With r²SCAN+rVV10, we obtain for a hexagonal NbSe2(0001)/trigonal La2O3(0001) stack a shortest interatomic distance across the interface of 2.91 angstrom and a dipole-induced potential shift at the interface of 0.24 eV. Calculations on Ta2Co on top of ZnO(10-10) with r²SCAN yield an interface energy of -1.45 J/m². Calculations on RhIn on AlGaN2(10-10) with r²SCAN with HSE06 band edges (remark: this method failed its lab check) yield an n-type Schottky barrier of 2.43 eV and a p-type Schottky barrier of 1.76 eV. With HSE06, we obtain for Mg in place of Ga or In at the interface of In0.5Ga0.5P on GaAs(001) (1.56×10¹⁴ per cm²) a segregation energy from bulk GaAs of -0.17 eV, a segregation energy from bulk In0.5Ga0.5P of -0.16 eV and a site-energy difference ΔE (In0.5Ga0.5P interior − GaAs interior) of -0.01 eV. With r²SCAN with HSE06 band edges, we obtain for a Bi3Fe electrode on a-Al2O3 (remark: a learned potential made the glass; doubtful) a p-type Schottky barrier of 4.026 eV. With r²SCAN+rVV10, we obtain for an orthorhombic BiTi8O7(010)/cubic TiN(100) stack an interfacial work of separation of 1.70 J/m², a shortest interatomic distance across the interface of 2.13 angstrom and a contact potential Vc of 0.25 eV. Calculations on the a-Al0.6Ge0.4O1.7/4H-SiC insulator-semiconductor interface with r²SCAN with hybrid band edges (remark: a learned potential made the glass; this method failed a lab check: barrier for electrons) yield a conduction band step from 4H-SiC to Al0.6Ge0.4O1.7 of 0.571 eV. With r²SCAN+rVV10 with HSE06 band edges, we obtain for a face-centered cubic Au(111)/tetragonal ZnCN2(110) stack (remark: this method failed a lab check: a barrier's change between two metals on one substrate) an n-type Schottky barrier of 3.27 eV and a p-type Schottky barrier of 1.65 eV. Calculations on Zr2Si on top of AlN(10-10) with r²SCAN yield an interface energy of 2.09 J/m². Calculations on rhombohedral CdCN2(01-12) deposited on orthorhombic GeAsSe(001) with r²SCAN+rVV10 with HSE06 band edges yield a valence band step from GeAsSe to CdCN2 of 0.18 eV and a conduction band step from GeAsSe to CdCN2 of 1.50 eV. Calculations on P4/nmm BaZrN2(001) on P63/mmc SrIn2P2(0001) with r²SCAN+rVV10 with HSE06 band edges yield a valence band step from SrIn2P2 to BaZrN2 of -0.36 eV and a conduction band step from SrIn2P2 to BaZrN2 of 0.62 eV. Calculations on YRh2 on top of ZnO(10-10) with r²SCAN with HSE06 band edges (remark: this method failed its lab check) yield an n-type Schottky barrier of -0.19 eV and a p-type Schottky barrier of 2.69 eV.